{"formula": "CsAuF5", "sg": "C2/m", "xc": "GGA-PBEsol", "calculated electronic band gap [eV]": 0.0}
{"formula": "Al₃BP₃Sb", "sg": "Pmm2, #25", "xc": "PET-OMat-S (machine-learned potential)", "K0 [GPa]": 82}
{"formula": "intermetallic HfNb₃PtIn", "sg": "P1, #1", "xc": "HSE12s", "average volume per atom [Å^3/atom]": 18}
{"formula": "CTi2", "sg": "P-3m1", "xc": "HSE", "frequency of the lowest Γ-point optical mode (negative values denote imaginary frequencies) [1/cm]": 266.6}